Within TM, palladium on the silicon site in hexagonal WSi2 in P6_222 (1 out of 18) (remark: doubtful: it includes the strain energy of another functional's geometry) is found to have a ΔE_sub of 0.67 eV.
Within GGA-PBEsol, boron on the phosphorus site (next to 2 Co, 1 Fe and 1 P) in CoFeP4 in P2/m (1 out of 16) is found to have a ΔE_sub of 1.99 eV.
Within PET-OMAD-S (machine-learned potential), aluminum on the indium site (next to 4 Ag and 8 Ti) in In3AgTi4 in Fmmm (1 out of 12) is found to have a ΔE_sub of -0.20 eV.
Aluminum on the indium site (site 1 of 2) in In3Au4Sb in I4/mmm (1 out of 12) was studied in r²SCAN, where its ΔE_sub equals 0.09 eV.
Within r²SCAN, P substituting for O (next to 4 Cu) in Ag2Cu2O3 in Fddd (1 in 12) (remark: doubtful) is found to have a ΔE_sub of 2.06 eV.
Within r2SCAN+SOC, indium on the scandium site in ZrScS in P4/nmm (1 out of 8) is found to have a ΔE_sub of 2.27 eV.
Iodine on the tellurium site in PbCs2Te2 in C2/c (1 out of 12) was studied in DFT-LDA (remark: doubtful: it includes the strain energy of another functional's geometry), where its ΔE_sub equals -0.56 eV.
Within PET-OMat-S (machine-learned potential), gallium on the aluminum site (site 4 of 5) in Al5NiPt3 in P3m1 (1 out of 20) is found to have a ΔE_sub of 0.51 eV.
Within HSE, calcium on the strontium site (5-fold site) in Sr5O4 in I4/m (1 out of 20) (remark: doubtful: it includes the strain energy of another functional's geometry) is found to have a ΔE_sub of -0.21 eV.
Within HSE, copper on the nickel site in NiMgSi3 in C2/m (1 out of 10) is found to have a ΔE_sub of 1.51 eV.
As substituting for P (site 3 of 3) in SrPt4P6 in C2/c (1 in 24) was studied in r²SCAN, where its ΔE_sub equals 0.39 eV.
Bismuth on the mercury site in HgCdMg2Se4 in I-42m (1 out of 4) was studied in HSE, where its ΔE_sub equals 1.92 eV.
Strontium on the lanthanum site in Ti2LaO6 in I-42m (1 out of 4) was studied in r²SCAN, where its ΔE_sub equals 3.52 eV.
Within r²SCAN, calcium on the barium site in Ba2Se3 in Cmc2_1 (1 out of 12) is found to have a ΔE_sub of 0.61 eV.
Within DFT-LDA, Nb substituting for Ti in TiMoSi in P31m (1 in 9) (remark: doubtful: it includes the strain energy of another functional's geometry) is found to have a ΔE_sub of 0.15 eV.
Within DFT-LDA, indium on the aluminum site in Al2CaSe4 in Cccm (1 out of 12) (remark: doubtful: it includes the strain energy of another functional's geometry) is found to have a ΔE_sub of 1.19 eV.
Within r2SCAN+rVV10, cadmium on the magnesium site in AuPdPtMg in Pmmm (1 out of 8) is found to have a ΔE_sub of 1.02 eV.
Within r2SCAN+rVV10, Ni substituting for Pt (10-fold site) in CaPt4Ga6 in P-6m2 (1 in 12) (remark: doubtful: it includes the strain energy of another functional's geometry) is found to have a ΔE_sub of 1.07 eV.
Within r²SCAN, tin on the indium site (next to 1 As and 5 Sb) in In7As3Sb4 in C2/m (1 out of 21) is found to have a ΔE_sub of 0.16 eV.
Within r2SCAN+D3(BJ), iridium on the strontium site (10-fold site) in palmierite-type V2Sr3O8 (1 out of 6) is found to have a ΔE_sub of 10.82 eV.
P substituting for N (site 2 of 4) in Ga5AlN4As2 in Cm (1 in 12) was studied in SevenNet-l3i5+D3(BJ) (machine-learned potential), where its ΔE_sub equals 0.16 eV.
Within GGA-PBEsol, In substituting for Hg in Na3HgF6 in R3 (1 in 4) is found to have a ΔE_sub of -6.00 eV.
Zr substituting for Ca in CaFeCoC2 in I-4m2 (1 in 5) was studied in r²SCAN, where its ΔE_sub equals 0.75 eV.
Within DFT-LDA, P substituting for O (site 2 of 4) in LaVO4 in P21/c (1 in 16) (remark: doubtful: it includes the strain energy of another functional's geometry) is found to have a ΔE_sub of 6.81 eV.
Within r²SCAN, arsenic on the bismuth site in Bi3Pd3Sb in R-3 (1 out of 12) (remark: doubtful: it includes the strain energy of another functional's geometry) is found to have a ΔE_sub of 0.21 eV.
Within SevenNet-0 (machine-learned potential), chlorine on the selenium site (site 4 of 4) in W3TaS4Se4 in Cm (1 out of 8) (remark: doubtful: it includes the strain energy of another functional's geometry) is found to have a ΔE_sub of -0.45 eV.
Indium on the silicon site in orthorhombic BeSiN2 (1 out of 8) was studied in r²SCAN, where its ΔE_sub equals 6.72 eV.
Within DFT-LDA, copper on the rhodium site in ZnRh2Ta in I4/mmm (1 out of 16) (remark: doubtful: it includes the strain energy of another functional's geometry) is found to have a ΔE_sub of 1.58 eV.
Aluminum on the tungsten site in W2B in I4/mcm (1 out of 16) was studied in r2SCAN+SOC, where its ΔE_sub equals 0.29 eV.
Iodine on the tellurium site (site 1 of 6) in Sn3Ge5Se2Te6 in Cm (1 out of 18) was studied in r²SCAN, where its ΔE_sub equals 0.48 eV.
Mo substituting for Sr in tetragonal SrHfO3 in I4/mcm (1 in 8) was studied in r²SCAN (remark: doubtful: the cell's symmetry or starting geometry may have kept it from a lower structure), where its ΔE_sub equals 7.76 eV.
Ag substituting for Mo (11-fold site) in MoAl4 in Cm (1 in 6) was studied in r2SCAN+SOC, where its ΔE_sub equals 1.54 eV.